[DFT-PBEsol] SnTa2S4Se2, sheet: mean distance to the nearest neighbour = 2.522 Å, height between the outermost atoms = 4.002 Å, lattice constant a = 3.233 Å, lattice constant b = 20.27 Å, mean distance from the Sn site to its 4 nearest neighbours = 2.769 Å
[r2SCAN+rVV10] PbSe2O5 (P2_1/c), -0.5% uniaxial strain along [010]: mean electron mass = 1.65 electron masses